Calculated properties

TiSi₂ [Cmcm], V_Ti migration, self-diffusion, lattice parameters a < c < b, rich limits from the pure elements or spontaneous vacancy formation, competing phases neglected / RPBE on r2SCAN geometries (remark: the same calculation in r2SCAN missed its lab check; an upper bound; diffusion in real samples may be far faster) / diffusion activation energy at the equilibrium vacancy concentration under Ti-rich conditions 7.54 eV / diffusion activation energy at the equilibrium vacancy concentration under Si-rich conditions 6.16 eV
HfB₂ [P6/mmm], rhenium diffusion by exchange with a vacancy, at a Hf lattice site with a paired Hf vacancy, rich limits bounded by the pure elements or by spontaneously forming vacancies, no competing compounds included / optB86b-vdW on r2SCAN geometries (remark: the same calculation in r2SCAN missed its lab check; may not be converged with the cell's size; diffusion in real samples may be far faster) / diffusion activation energy at the equilibrium vacancy concentration under Hf-rich conditions 9.97 eV / diffusion activation energy at the equilibrium vacancy concentration under B-rich conditions 6.85 eV
Al [Fm-3m], La migration by the vacancy mechanism, on Al's site, paired with a vacancy of Al / optB86b-vdW on r2SCAN geometries (remark: the same calculation in r2SCAN missed its lab check on differences between solutes) / Ea for diffusion, equilibrium cv 0.50 eV / activation energy for diffusion with a frozen-in vacancy concentration -0.02 eV
NbC [Fm-3m], Mg migration by the vacancy mechanism, on Nb's site, paired with a vacancy of Nb, rich limits set by the pure elements or spontaneous vacancies, ignoring other compounds / r2SCAN (remark: this method missed its lab check; diffusion in real samples may be far faster) / diffusion activation energy at the equilibrium vacancy concentration under Nb-rich conditions 8.15 eV / diffusion activation energy at the equilibrium vacancy concentration under C-rich conditions 8.08 eV
OsAl [Pm-3m], Mo migration by the vacancy mechanism, starting from Mo on Os's site and a vacancy of Os, whose lowest pair has Mo moved to Al's site, rich limits set by the pure elements or spontaneous vacancies, ignoring other compounds / r2SCAN (remark: this method missed its lab check; an upper bound; diffusion in real samples may be far faster) / diffusion activation energy at the equilibrium vacancy concentration under Os-rich conditions 4.09 eV / diffusion activation energy at the equilibrium vacancy concentration under Al-rich conditions 3.21 eV
ScAl [Pm-3m], indium diffusion by exchange with a vacancy, at an Al lattice site with a paired Al vacancy, rich limits bounded by the pure elements or by spontaneously forming vacancies, no competing compounds included / optB86b-vdW on r2SCAN geometries (remark: the same calculation in r2SCAN missed its lab check; an upper bound; diffusion in real samples may be far faster) / diffusion activation energy at the equilibrium vacancy concentration under Sc-rich conditions 2.91 eV / diffusion activation energy at the equilibrium vacancy concentration under Al-rich conditions 3.86 eV
ZrC [Fm-3m], nickel diffusion by exchange with a vacancy, at a Zr lattice site with a paired Zr vacancy, rich limits bounded by the pure elements or by spontaneously forming vacancies, no competing compounds included / PBEsol on r2SCAN geometries (remark: the same calculation in r2SCAN missed its lab check; a lower path may be missing; diffusion in real samples may be far faster) / diffusion activation energy at the equilibrium vacancy concentration under Zr-rich conditions 9.24 eV / diffusion activation energy at the equilibrium vacancy concentration under C-rich conditions 8.27 eV
ZrSi₂ [Cmcm], rhodium diffusion by exchange with a vacancy, replacing Si, paired with a vacancy on the Si sublattice, axis lengths c < a < b, element-rich limits from the pure elements or spontaneous vacancy formation, ignoring other compounds / RPBE on r2SCAN geometries (remark: the same calculation in r2SCAN missed its lab check; diffusion in real samples may be far faster) / diffusion activation energy at the equilibrium vacancy concentration under Zr-rich conditions 1.55 eV / diffusion activation energy at the equilibrium vacancy concentration under Si-rich conditions 2.38 eV
NiSi₂ [Fm-3m], antimony diffusion by exchange with a vacancy, at a Si lattice site with a paired Si vacancy, rich limits bounded by the pure elements or by spontaneously forming vacancies, no competing compounds included / PBEsol on r2SCAN geometries (remark: the same calculation in r2SCAN missed its lab check; an upper bound; diffusion in real samples may be far faster) / diffusion activation energy at the equilibrium vacancy concentration under Ni-rich conditions 0.74 eV / diffusion activation energy at the equilibrium vacancy concentration under Si-rich conditions 1.41 eV
Mo₃Al [Pm-3n], gold diffusion by exchange with a vacancy, at a Mo lattice site with a paired Mo vacancy, rich limits bounded by the pure elements or by spontaneously forming vacancies, no competing compounds included / RPBE on r2SCAN geometries (remark: the same calculation in r2SCAN missed its lab check; an upper bound; diffusion in real samples may be far faster) / diffusion activation energy at the equilibrium vacancy concentration under Mo-rich conditions 5.13 eV / diffusion activation energy at the equilibrium vacancy concentration under Al-rich conditions 4.83 eV
NbSi₂ [P6₂22], manganese diffusion by exchange with a vacancy, at a Nb lattice site with a paired Nb vacancy, rich limits bounded by the pure elements or by spontaneously forming vacancies, no competing compounds included / r2SCAN (remark: this method missed its lab check; an upper bound; a lower path may be missing; diffusion in real samples may be far faster) / diffusion activation energy at the equilibrium vacancy concentration under Nb-rich conditions 8.53 eV / diffusion activation energy at the equilibrium vacancy concentration under Si-rich conditions 6.92 eV
TaN [P-6m2], beryllium diffusion by exchange with a vacancy, at a N lattice site with a paired N vacancy, rich limits bounded by the pure elements or by spontaneously forming vacancies, no competing compounds included / PBEsol on r2SCAN geometries (remark: the same calculation in r2SCAN missed its lab check; may not be converged with the cell's size; diffusion in real samples may be far faster) / diffusion activation energy at the equilibrium vacancy concentration under Ta-rich conditions 5.14 eV / diffusion activation energy at the equilibrium vacancy concentration under N-rich conditions 7.81 eV